Computed values

hexagonal Zr$_2$Fe$_3$Cu intermetallic (space group No. 194); r²SCAN; Zr 4d PDOS per atom integrated over occupied states: 3.3; E$_F$-referenced center of mass of the occupied Zr 4d partial DOS: -2.04 eV; Fe 3d PDOS per atom integrated over occupied states: 6.8; E$_F$-referenced center of mass of the occupied Fe 3d partial DOS: -2.32 eV; Cu 3d PDOS per atom integrated over occupied states: 9.6; E$_F$-referenced center of mass of the occupied Cu 3d partial DOS: -3.46 eV
tetragonal Ba$_2$Zn$_3$In$_4$Ga intermetallic (space group No. 115); r²SCAN; Ba 5p PDOS per atom integrated over occupied states: 6.0; E$_F$-referenced center of mass of the occupied Ba 5p partial DOS: -13.66 eV; Zn 3d PDOS per atom integrated over occupied states: 10; E$_F$-referenced center of mass of the occupied Zn 3d partial DOS: -7.37 eV; In 5s PDOS per atom integrated over occupied states: 1.4; E$_F$-referenced center of mass of the occupied In 5s partial DOS: -5.40 eV
orthorhombic AsSb$_3$ (space group No. 25); r²SCAN+rVV10; Sb 5s PDOS per atom integrated over occupied states: 1.8; E$_F$-referenced center of mass of the occupied Sb 5s partial DOS: -9.36 eV; Sb 5p PDOS per atom integrated over occupied states: 3.1; E$_F$-referenced center of mass of the occupied Sb 5p partial DOS: -3.54 eV; As 4s PDOS per atom integrated over occupied states: 1.8; E$_F$-referenced center of mass of the occupied As 4s partial DOS: -10.93 eV
Ce12Re5C15 (space group P-62m); r²SCAN; Ce 5d PDOS per atom integrated over occupied states: 2.1; E$_F$-referenced center of mass of the occupied Ce 5d partial DOS: -2.95 eV; Ce 4f PDOS per atom integrated over occupied states: 1.1; E$_F$-referenced center of mass of the occupied Ce 4f partial DOS: -0.60 eV; Re 5d PDOS per atom integrated over occupied states: 5.6; E$_F$-referenced center of mass of the occupied Re 5d partial DOS: -3.24 eV
C18H14Cl2N2Pt (space group C2/c); r²SCAN+rVV10; N 2p PDOS per atom integrated over occupied states: 3.5; occupied N 2p band centre relative to the VBM: -6.01 eV; H 1s PDOS per atom integrated over occupied states: 0.7; occupied H 1s band centre relative to the VBM: -6.30 eV; Pt 5d PDOS per atom integrated over occupied states: 8.5; occupied Pt 5d band centre relative to the VBM: -1.71 eV
orthorhombic TaZnAl intermetallic (space group No. 38); r²SCAN; Ta 5d PDOS per atom integrated over occupied states: 4.3; E$_F$-referenced center of mass of the occupied Ta 5d partial DOS: -1.94 eV; Zn 3d PDOS per atom integrated over occupied states: 9.9; E$_F$-referenced center of mass of the occupied Zn 3d partial DOS: -7.82 eV; Al 3p PDOS per atom integrated over occupied states: 2.7; E$_F$-referenced center of mass of the occupied Al 3p partial DOS: -4.07 eV
tetragonal lanthanum tin arsenide La$_2$SnAs$_4$ (space group No. 115); r²SCAN+rVV10; As 4s PDOS per atom integrated over occupied states: 1.6; E$_F$-referenced center of mass of the occupied As 4s partial DOS: -10.69 eV; As 4p PDOS per atom integrated over occupied states: 3.5; E$_F$-referenced center of mass of the occupied As 4p partial DOS: -2.76 eV
monoclinic K2ReS4 (space group P2_1/m, no. 11); r²SCAN+rVV10; K 3p PDOS per atom integrated over occupied states: 6.0; E$_F$-referenced center of mass of the occupied K 3p partial DOS: -14.33 eV; Re 5d PDOS per atom integrated over occupied states: 5.1; E$_F$-referenced center of mass of the occupied Re 5d partial DOS: -4.85 eV; S 3p PDOS per atom integrated over occupied states: 4.6; E$_F$-referenced center of mass of the occupied S 3p partial DOS: -3.56 eV
La2InF2 (space group I4/mmm); r²SCAN; In 5p PDOS per atom integrated over occupied states: 2.3; E$_F$-referenced center of mass of the occupied In 5p partial DOS: -1.28 eV; F 2p PDOS per atom integrated over occupied states: 5.5; E$_F$-referenced center of mass of the occupied F 2p partial DOS: -8.12 eV
tetragonal TiPd$_6$Pt intermetallic (space group No. 123); r²SCAN; Ti 3d PDOS per atom integrated over occupied states: 2.6; E$_F$-referenced center of mass of the occupied Ti 3d partial DOS: -2.50 eV; Pd 4d PDOS per atom integrated over occupied states: 9.3; E$_F$-referenced center of mass of the occupied Pd 4d partial DOS: -2.86 eV; Pt 5d PDOS per atom integrated over occupied states: 9.0; E$_F$-referenced center of mass of the occupied Pt 5d partial DOS: -2.61 eV
monoclinic As$_2$F$_8$Zn (space group No. 15); r²SCAN+rVV10; Zn 3d PDOS per atom integrated over occupied states: 10; occupied Zn 3d band centre relative to the VBM: -3.49 eV; As 4s PDOS per atom integrated over occupied states: 1.6; occupied As 4s band centre relative to the VBM: -6.29 eV; As 4p PDOS per atom integrated over occupied states: 1.3; occupied As 4p band centre relative to the VBM: -4.27 eV
hexagonal Ba$_4$SrAl$_5$Sn intermetallic (space group No. 187); r²SCAN; Sn 5p PDOS per atom integrated over occupied states: 4.3; E$_F$-referenced center of mass of the occupied Sn 5p partial DOS: -0.98 eV
monoclinic C$_{16}$H$_{18}$Br$_2$Sn (space group No. 4); r²SCAN+rVV10; Sn 5s PDOS per atom integrated over occupied states: 1.2; occupied Sn 5s band centre relative to the VBM: -6.96 eV; Sn 5p PDOS per atom integrated over occupied states: 1.8; C 2p PDOS per atom integrated over occupied states: 3.2; H 1s PDOS per atom integrated over occupied states: 0.7; occupied H 1s band centre relative to the VBM: -5.05 eV
triclinic AgC$_3$O$_2$N$_4$H$_3$ (space group No. 2); r²SCAN+rVV10; Ag 4d PDOS per atom integrated over occupied states: 9.9; occupied Ag 4d band centre relative to the VBM: -1.63 eV; C 2p PDOS per atom integrated over occupied states: 2.3; occupied C 2p band centre relative to the VBM: -6.34 eV; O 2p PDOS per atom integrated over occupied states: 4.7; occupied O 2p band centre relative to the VBM: -3.83 eV
cubic PdInSn intermetallic (space group No. 216); r²SCAN; Sn 5s PDOS per atom integrated over occupied states: 1.4; E$_F$-referenced center of mass of the occupied Sn 5s partial DOS: -7.42 eV; Sn 5p PDOS per atom integrated over occupied states: 2.5; E$_F$-referenced center of mass of the occupied Sn 5p partial DOS: -3.30 eV
orthorhombic palladium platinum antimonide Pd$_3$PtSb$_2$ (space group No. 36); r²SCAN; Pd 4d PDOS per atom integrated over occupied states: 9.4; E$_F$-referenced center of mass of the occupied Pd 4d partial DOS: -3.06 eV; Pt 5d PDOS per atom integrated over occupied states: 9.1; E$_F$-referenced center of mass of the occupied Pt 5d partial DOS: -3.69 eV; Sb 5s PDOS per atom integrated over occupied states: 1.6; E$_F$-referenced center of mass of the occupied Sb 5s partial DOS: -10.31 eV
HfMoO4 (space group C2/m); r²SCAN+U; Hf 5d PDOS per atom integrated over occupied states: 1.6; occupied Hf 5d band centre relative to the VBM: -4.64 eV; Mo 4d PDOS per atom integrated over occupied states: 3.7; occupied Mo 4d band centre relative to the VBM: -3.58 eV; O 2p PDOS per atom integrated over occupied states: 4.9; occupied O 2p band centre relative to the VBM: -3.74 eV
CaLa2Pd4Ga3 (space group P-4m2); r²SCAN; Ga 4s PDOS per atom integrated over occupied states: 1.3; E$_F$-referenced center of mass of the occupied Ga 4s partial DOS: -6.46 eV; Ga 4p PDOS per atom integrated over occupied states: 2.3; E$_F$-referenced center of mass of the occupied Ga 4p partial DOS: -2.34 eV
Ba3Ti3O6(BO3)2 (space group P-62m); r²SCAN; O 2p PDOS per atom integrated over occupied states: 5.0; occupied O 2p band centre relative to the VBM: -2.47 eV
triclinic C$_{18}$H$_{18}$Eu$_2$N$_2$O$_{22}$ (space group No. 2); r²SCAN+rVV10; Eu 4f PDOS per atom integrated over occupied states: 6.2; occupied Eu 4f band centre relative to the VBM: -0.89 eV; C 2p PDOS per atom integrated over occupied states: 2.3; occupied C 2p band centre relative to the VBM: -5.66 eV; O 2p PDOS per atom integrated over occupied states: 4.7; occupied O 2p band centre relative to the VBM: -3.33 eV
YRuRh2C (space group P4/mmm); r²SCAN; C 2p PDOS per atom integrated over occupied states: 3.1; E$_F$-referenced center of mass of the occupied C 2p partial DOS: -5.57 eV
tetragonal barium palladium oxide BaPdO$_2$ (space group No. 123); r²SCAN; Ba 5p PDOS per atom integrated over occupied states: 5.9; E$_F$-referenced center of mass of the occupied Ba 5p partial DOS: -11.34 eV; Pd 4d PDOS per atom integrated over occupied states: 8.6; E$_F$-referenced center of mass of the occupied Pd 4d partial DOS: -2.62 eV; O 2p PDOS per atom integrated over occupied states: 5.2; E$_F$-referenced center of mass of the occupied O 2p partial DOS: -2.87 eV
trigonal Sc$_2$Ir$_3$Ga intermetallic (space group No. 164); r²SCAN; Sc 3d PDOS per atom integrated over occupied states: 1.9; E$_F$-referenced center of mass of the occupied Sc 3d partial DOS: -3.21 eV; Ir 5d PDOS per atom integrated over occupied states: 8.1; E$_F$-referenced center of mass of the occupied Ir 5d partial DOS: -3.22 eV; Ga 4s PDOS per atom integrated over occupied states: 1.2; E$_F$-referenced center of mass of the occupied Ga 4s partial DOS: -7.81 eV
orthorhombic LaNiSn$_3$ intermetallic (space group No. 65); r²SCAN; Sn 5s PDOS per atom integrated over occupied states: 1.4; E$_F$-referenced center of mass of the occupied Sn 5s partial DOS: -7.64 eV; Sn 5p PDOS per atom integrated over occupied states: 2.7; E$_F$-referenced center of mass of the occupied Sn 5p partial DOS: -2.93 eV